Within r2SCAN+rVV10, a surface Ti atom (bonded to 5 N, and to Si of the adsorbate; level with the adsorbate-free surface's top heavy atom) beside the adsorbed product of the step SiH3(NiPr2) → SiH3* + NiPr2* on bare TiN (100) substrate (coverage 0.86 × 10¹⁴ cm⁻²) (remark: the product may have lower forms) is found to have a minimum bond distance r_min(Ti–N) of 2.12 Å, a d_max(Ti–N) of 2.15 Å and a d(Ti–Si_ads) of 2.64 Å.